{"formula": "Al4CoRu3", "sg": "I4/mmm", "xc": "DFT-r2SCAN", "cell parameter a [Å]": 4.163, "cell parameter along the c axis [Å]": 11.83, "calculated density [g/cc]": 7.612, "mean nearest-neighbor separation [Å]": 2.544, "shortest interatomic distance [Å]": 2.537}
{"formula": "PtHfGe (001) surface", "sg": "Pnma", "case": "11.5 Å thick film", "xc": "DFT (LDA)", "computed VBM–CBM gap [eV]": 0.00}
{"formula": "BaS2 (010) surface", "sg": "C2/c", "case": "7.0 Å thick film", "xc": "HSE06@PBE", "ionization potential [eV]": 4.03}
{"formula": "D022 VPt3", "sg": "I4/mmm", "case": "Sb substituting for V, 1 in 8", "xc": "HISS", "average DOS within approximately ±0.4 eV of the Fermi level [states/eV per atom]": 0.559, "spin polarisation near the Fermi level [%]": 25.53, "net μ_spin per cell [Bohr magnetons]": 10.69, "maximum spin magnetic moment on a single atom [Bohr magnetons]": 2.021}
{"formula": "Ti3VC3N", "sg": "Cm", "xc": "DFT (LDA)", "computed VBM–CBM gap [eV]": 0.00}
{"formula": "ZrRh6Ge4", "sg": "P-6m2", "case": "Sn substituting for Ge (6-fold site), 25% Sn", "xc": "DFT (LDA)", "average DOS within approximately ±0.4 eV of the Fermi level [states/eV per atom]": 0.469}
{"formula": "Cu2Sb-type AlMnGe", "case": "Pd substitutional on Mn, 1 of 8 replaced", "xc": "DFT-PBEsol", "substitutional energy [eV]": -0.27}
{"formula": "Fe8TiSc3", "sg": "R3m", "case": "neutral vacant Fe site (site 4 of 4), 36-atom simulation cell, with respect to the elemental phases", "xc": "SOGGA", "remark": "doubtful: it includes the strain energy of another functional's geometry", "ΔEf [eV]": 3.06}